crystal, space group, case, theory, remark, result, observed
InAlO3, "R3c, no. 161", -, LDA, -, lattice parameter a 5.100 Å; cell length c 13.19 Å; crystal density 6.365 g cm⁻³; mean nearest-neighbour distance 1.916 Å; shortest center-to-vertex distance in the O coordination polyhedron 1.874 Å; longest center-to-vertex distance in the O coordination polyhedron 2.264 Å, -
rutile SnO2, "P42/mnm, no. 136", -2% (001) biaxial strain, GW (G0W0@PBE), -, calculated bandgap 2.00 eV, "unstrained SnO2 (rutile, P42/mnm): band gap 3.5 eV"
InGa2Al2P5, R3m, -, r²SCAN, -, hole effective mass m_h* harmonically averaged over directions 0.341 m0, -
PbGa2, "Fd-3m, no. 227", -, PBE, -, formation enthalpy 0.03 eV per atom, -
Ti3V3C4, P3m1, -, PBE, doubtful: it includes the strain energy of another functional's geometry, formation enthalpy -0.52 eV per atom, -
WGaIn7Se7, "P3m1, no. 156", -, vdW-DF-C09, -, formation enthalpy -0.17 eV per atom, -
ZrO2, "P42/nmc, no. 137", "-1.5% biaxial strain parallel to (001), zero out-of-plane strain", HSE06@PBE, -, calculated bandgap 6.14 eV, "unstrained ZrO2 (tetragonal, P42/nmc): band gap 5.8 eV"
Fe2NiNa4O6, "C2/m, no. 12", -, PBE+U, -, net magnetic moment μ 0.00 Bohr magnetons per atom, -
ordered Hf0.5Zr0.5N, "Amm2, no. 38", -, PBEsol, -, lattice parameter a 5.415 Å; lattice constant b 3.144 Å; cell length c 5.445 Å; crystal density 10.67 g cm⁻³; mean nearest-neighbour distance 2.260 Å, -
Be3ZnO3Se, Pm, -, SevenNet-0 (machine-learned potential), -, K_0 85 GPa, -
Li2SnF6, P-31m, -, PBEsol, -, calculated smallest valence-to-conduction band gap at the same k-point 5.183 eV, -
ordered CuSn0.5Si0.5O2, "Cm, no. 8", -, LDA+U, -, density of states N(E) averaged over approximately E_F ± 0.2 eV 0.376 states/eV per atom, -
Ta6Mo, C2/m, +3% uniaxial strain along [010], r²SCAN, -, density of states N(E) averaged over approximately E_F ± 0.2 eV 1.079 states/eV per atom; E_strain 7.694 meV/atom; uniaxial stress (tension positive) 4.940 GPa, -
ordered Sn1.5Ge1.5N4, "Pm, no. 6", -, PBEsol, -, conduction-band effective mass 0.14 m0, -
ordered Sn0.25Ge0.75Te, "Pm, no. 6", -, PBEsol, -, formation enthalpy -0.13 eV per atom, -
Au2PdInSn4, P2/m, "+1.5% biaxial strain in the (001) plane, other dimensions held", PBEsol, -, density of states N(E) averaged over approximately E_F ± 0.2 eV 0.431 states/eV per atom; E_strain 5.020 meV/atom; average of the two in-plane principal stresses (tension taken as positive) 2.292 GPa, -